DFT results

ordered Mg0.75Cd0.25Te [P-4m2, No. 115]; r2SCAN+rVV10; D_calc 4.29 g/cm^3; E_compound − E_competing phases 2 meV per atom; atomization energy per atom 3.00 eV per atom
Sc6In2N [Fm-3m, No. 225]; r2SCAN+rVV10; D_calc 4.71 g/cm^3; E_compound − E_competing phases 45 meV per atom; atomization energy per atom 4.79 eV per atom; density of states at the Fermi level 0.82 per eV per atom
Y8Sc7CrO24 [P-1, No. 2]; r2SCAN0; D_calc 5.09 g/cm^3; E_compound − E_competing phases 18 meV per atom
La18Ni12O41 [Cm]; r2SCAN meta-GGA; D_calc 7.06 g/cm^3; E_compound − E_competing phases 9 meV per atom; atomization energy per atom 6.20 eV per atom